compound, space group, method, result
Al2 In1 N1 P2, Imm2, DFT (PBEsol), longitudinal sound speed in the polycrystalline material 6.659 km s⁻¹; polycrystalline transverse sound velocity 3.625 km s⁻¹; Debye temperature from elastic wave velocities 457.8 K
MgCd3Te4, Amm2, HSE06 hybrid DFT, volume per atom 34.9 Å3/atom